DFT results

1. FeHf$_2$ZrN$_5$ (Pbam, #55): DFT (r2SCAN) calculated band gap 0.00 eV
2. Ni$_2$Bi (I4/mmm, #139): r²SCAN+rVV10 calculated band gap 0.00 eV
3. Sn$_2$Nb$_2$O$_5$ (P2$_1$, #4): r²SCAN+rVV10 calculated band gap 0.00 eV
4. CrTi$_2$Te$_2$ (I4/mmm, #139): DFT (r2SCAN) calculated band gap 0.00 eV